DFT results

[LAK on r²SCAN geometries] amorphous InGaZnO4, O atom (bonded to 1 In, 1 Ga and 2 Zn; 3.38 Å from the defect) at an O vacancy (charge 0; the missing O was bonded to 2 Ga and 1 Zn; nearest metals In at 2.1 Å, Zn at 2.1 Å, Ga at 2.2 Å, Ga at 2.9 Å and In at 3.2 Å) (remark: such values missed their lab check; a learned potential made the glass): NQCC C_Q for ¹⁷O = -2.25 MHz